C3GeSi3Sn (space group Pm) by LDA -> formation energy per atom 0.3 eV atom⁻¹